DFT results

Ta3Nb2VN6 [P3] by GGA-PBE → average volume per atom 11.2 A^3/atom
TaNbC2 [C2/m], (100) surface, 11.1 Å film by GGA-PBE → electronic density of states near the Fermi level (within about 0.2 eV) 0.362 states/eV per atom